DFT results

| formula | system | functional | remark | surface binding energy of the adsorbate, Eb (negative if bound) [eV] |
|---|---|---|---|---|
| RhCl3 on Si-precovered Rh(111) (9.9 Si/nm²) | 1.01 nm² surface supercell | RPBE//rev-vdW-DF2 | the same calculation in rev-vdW-DF2 missed its lab check on clean surfaces; a bond is so stretched that an adsorbate may be little more than its pieces; it may split as it lands | -5.29 |